Simulation summary

Q: What does r2SCAN-D4//ωB97X-D3(BJ) give for the reactant complex of the gas-phase protolysis Al(CH3)2Cl + (CH3)3CNH2 → Al((CH3)3CNH)(CH3)2 + HCl (singlet) (remark: not checked against measurements)?
A: The relative enthalpy at 298 K (vs. separated reactants) is -129.5 kJ mol⁻¹.

Q: What does PBE0-D3(BJ)//ωB97X-D3(BJ) give for the reactant complex of the gas-phase insertion NiCl2 + SiCl2 → Ni(SiCl3)Cl (triplet) (remark: not checked against measurements)?
A: The relative enthalpy at 298 K (vs. separated reactants) is -125.6 kJ mol⁻¹.